Computed values

r2SCAN predicts that Ca2MgSn9 in P4/mmm has an avg. Bader charge (Ca) of 1.33 e, an avg. Bader charge (Mg) of 1.52 e and an avg. Bader charge (Sn) of -0.47 e. r2SCAN+rVV10 predicts that tetragonal AuAsTe2 in #123 has an avg. Bader charge (Au) of -0.24 e, an avg. Bader charge (As) of -0.07 e and an avg. Bader charge (Te) of 0.16 e. r2SCAN gives Ca5Cu4 in P21/c an avg. Bader charge (Ca) of 1.28 e and an avg. Bader charge (Cu) of -1.60 e. r2SCAN gives RbNaYF5 in C2/c an avg. Bader charge (Rb) of 0.92 e, an avg. Bader charge (Na) of 0.90 e, an avg. Bader charge (Y) of 2.38 e and an avg. Bader charge (F) of -0.84 e.